When an O vacancy with added NH near the interface of orthorhombic Hf0.5Zr0.5O2(100) on amorphous Al2O3 (0.0 Å into the amorphous Al2O3 from interface 1) is calculated with HISS (remark: one site in one model; not checked against measurements), the binding energy of NH at the defect relative to a free NH radical (positive if bound), same charge 0 before and after is 6.62 eV and the binding energy (positive if bound) relative to a free NH radical (Fermi level at the CBM of orthorhombic Hf0.5Zr0.5O2) is 6.17 eV.
When the oxygen vacancy with added NH near the interface of orthorhombic HfO2(100) on amorphous SiO2 (at a depth of 0.3 Å in orthorhombic HfO2, measured from interface 1) is calculated with r²SCAN (remark: one site in one model; the passivant doesn't stay bonded at the defect; includes a wider rearrangement of the stack; its depth differs with its charge; not checked against measurements), the binding energy (positive if bound) relative to a free NH radical (Fermi level at the VBM of orthorhombic HfO2) is 3.63 eV.